Computed values

Boltzmann equation in r2SCAN+rVV10 predicts that Ge2Te3 (P-31m) has a share of the lattice thermal conductivity that is tunnelling between modes at 300 K by the Boltzmann equation in r2SCAN of 6.13 % and a mean width of the phonons, as a share of their frequency, at 300 K by the Boltzmann equation in r2SCAN of 2.56 %.
HSE06 hybrid DFT predicts that As1 Cu1 Ge1 Se1 (No. 31) has an energy of formation of -0.2 eV/atom.
HSE06 hybrid DFT gives Cr1 Mg1 O8 P2 Sr1 (No. 2) a highest vibration at Γ, without the longitudinal shift, in HSE06 of 1171 cm⁻¹, a strength of the strongest infrared line in HSE06 of 976 km/mol per formula unit, a strength per volume of all the infrared lines in HSE06 of 52.70 km/mol per Å³ and a share of the strongest infrared line in the strength of all, in HSE06 of 12 %.
r2SCAN meta-GGA gives Rb6AlSb3 (P21/m) a density of 3.67 g/cm³, an energy above competing phases of -28 meV/atom and a cohesive energy of 2.14 eV/atom.